Simulation summary

Task: estimate the ωB97M(2)//PBE0-D3(BJ) result for the gas-phase reaction Hf(NMe2)4(OH2) → Hf(NMe2)4 + H2O (remark: not checked against measurements; a species has a lower, rearranged form).
Answer: bond dissociation enthalpy, ΔH_298 30.4 kJ/mol

Q: What does PBE0-D3(BJ) on r2SCAN+rVV10 geometries give for the reaction Si-O + NH3 → Si-NH2 + H-O of one molecule with one Si-O bond in SiO2 in non-crystalline form (at one 1.65 Å bond picked for a low transition state and for a low product, with the attacked Si bonded to 4 O, and the leaving O to 2 Si at an angle of 157° to the bond) (remark: the same calculation in r2SCAN+rVV10 missed its lab check on reaction energies; a learned potential made the glass)?
A: The product-state energy with the free molecule plus empty glass as the zero of energy (negative = more stable) is -0.32 eV.

Task: estimate the r2SCAN+rVV10 result for hydroxylated monoclinic HfO2(-111) (2.3 terminal OH and 2.3 bridging OH per nm²) with adsorbed HBr (coverage 0.76 per nm², intact) (remark: not checked against measurements; at best metastable, as a reacted form is lower in r2SCAN+rVV10).
Answer: energy of adsorption, negative when adsorption is favorable -0.62 eV

Task: estimate the r2SCAN+rVV10 result for the reaction O-Ti(NMe2)3* + H2O → O-Ti(NMe2)2(OH)* + HNMe2 (co-reactant's ligand exchange; following O-H* + Ti(NMe2)4 → O-Ti(NMe2)3* + HNMe2; the grafted Ti is bonded to two O of the surface) on amorphous InGaZnO4 with 6.9×10¹⁴ OH/cm² (1.16 nm² cell) (remark: one patch of a glass that a learned potential made).
Answer: r(Ti-O), bond formed, in the product geometry 1.95 angstrom

Task: estimate the DFT (r2SCAN) result for an isolated [111] wire in vacuum, 0.99 nm in diameter, of cubic Nb [Im-3m] (12 atoms per repeat) (remark: this method missed its lab check on elements' work functions; the relaxation wasn't fully converged; magnetic here, unlike the bulk, perhaps spuriously).
Answer: work function Φ 4.05 eV

Task: estimate the DFT (r2SCAN) result for the Holt-type inversion domain boundary on (10-10) in hexagonal AlN (aluminum nitride) [P63mc] (after sliding sideways from the ideal structure, repeated every 30 Å) (remark: not checked against measurements).
Answer: calculated Eg without the fault 4.906 eV

Q: What does scalar-relativistic ωB97M-V give for the isolated neutral Ru–Ba diatomic system (lowest electronic state found, relative to the separate atoms) (remark: not checked against measurements)?
A: The interatomic potential at 1.4 Å is 38.14 eV, the interatomic potential at 1.5 Å is 22.28 eV, the interatomic potential at 1.6 Å is 12.20 eV, the interatomic potential at 1.8 Å is 2.042 eV, the interatomic potential at 2 Å is -1.260 eV and the interatomic potential at 2.2 Å is -1.908 eV.

Q: What does hybrid DFT (HSE06) give for oxygen vacancy with incorporated fluorine near the interface between amorphous Al2O3 and the amorphous InGaZn4O7 beneath it (0.2 Å into the amorphous InGaZn4O7 from interface 2) (remark: one site in one model; includes a wider rearrangement of the stack; not checked against measurements)?
A: The E_bind of F (isolated-atom reference, positive = stable against loss of the atom), same charge +1 with and without the atom is 6.29 eV and the energy released on binding a free F atom, with the Fermi level at the conduction-band minimum of amorphous InGaZn4O7 is 5.90 eV.

Q: What does scalar-relativistic MP2 give for the isolated neutral Sc–Ta diatomic system (lowest electronic state found, spin-unrestricted) (remark: less sure, as one determinant describes the pair poorly; unlike r2SCAN's)?
A: The excess of α over β electrons at an interatomic distance of 2 Å is 0.00.

Q: What does DFT (r2SCAN) give for a Sr_Y center in cubic Y2O3 [Ia-3] (on the 8a site with 6 O neighbours at a mean 2.28 Å)?
A: The distance between Sr and its nearest neighbor O in the 0 charge state is 2.42 angstrom and the Δr(Sr) from the lattice site, q = 0 is 0.04 angstrom.

Task: estimate the r2SCAN + a Boltzmann size-effect model result for MoIr3 [P63/mmc] ((10-10) top surface, current along [0001], single crystal with fully diffuse surfaces) (remark: not checked against measurements; its bulk resistivity comes from a calculation that missed its lab check).
Answer: resistivity at 295 K for a film thickness of 5 nm 20.1 μΩ cm, resistivity at 295 K for a film thickness of 10 nm 17.4 μΩ cm and resistivity at 295 K for a film thickness of 20 nm 15.8 μΩ cm

Task: estimate the r2SCAN+rVV10 result for polar orthorhombic (Pca21) Hf0.5Zr0.5O2 with Ca on 3.12% of the cation sites and compensating vacancies on 1.56% of the O sites ((111) film at +1% biaxial strain, one quasi-random Zr16Hf15CaO63 cell, lowest unconstrained path found for polarization reversal in 32 formula units) (remark: not checked against measurements).
Answer: ferroelectric switching energy barrier 36.2 meV per formula unit

Task: estimate the optB88-vdW//rev-vdW-DF2 result for Ni(dmap)2 adsorbed on Al/Ni-terminated NiAl(110) precovered with 12.2 Al per nm² (1.64 nm² cell, dmap: 1-dimethylamino-2-propoxide) (remark: the same calculation in rev-vdW-DF2 missed its lab check on clean surfaces).
Answer: Ead (negative = bound) -2.04 eV and change in adsorption energy relative to the clean surface (positive = weaker binding) 0.30 eV

Q: What does PBE0-D3(BJ)/SMD//B3LYP-D4 give for the aqueous-phase reaction of OH⁻ with the hydrogen-terminated Si10 cage that cleaves the SiF-Si bond at a corner representing the (111) surface (3 further explicit waters, etchant at 1 mol/L, associative path) (remark: this method missed its lab check)?
A: The ΔG(separated reactants → reactant complex) at 25 °C is 32.7 kJ/mol, the activation free energy from the separated reactants to the first transition state (Si–O bond formation) at 25 °C is 51.9 kJ/mol, the Gibbs free energy of the first intermediate (adduct) relative to the separated reactants at 25 °C is -10.3 kJ/mol, the Gibbs free energy of the second intermediate (bond cleaved, new group on the central atom) relative to the separated reactants at 25 °C is 7.1 kJ/mol, the ΔG(TS3, H transfer) vs. separated reactants at 25 °C is 17.3 kJ/mol and the ΔGPC relative to isolated reactants (T = 25 °C) is -66.2 kJ/mol.

Q: What does transition-state theory on HSE06-D3(BJ) on r2SCAN+rVV10 geometries give for one Kr atom on free-standing graphene with a six-atom hole (one ring) whose 6 rim atoms are replaced by O (remark: not checked against measurements; rough, by a factor of ten or more; no tunnelling)?
A: The log10 of the crossing frequency in s⁻¹ through a single pore from the gas at 1 bar, 25 °C is -5.9 and the log10 of the crossing frequency in s⁻¹ through a single pore from the gas at 1 bar, 400 °C is 0.7.

Q: What does ωB97X-D3(BJ) give for gaseous IrClBr2⁺ (quartet, cation of: dibromochloroiridium) (remark: a ground state's spin is unsure)?
A: The minimum Hirshfeld spin population on any Br atom is 0.46 and the maximum Hirshfeld Nα − Nβ on one Br atom is 0.47.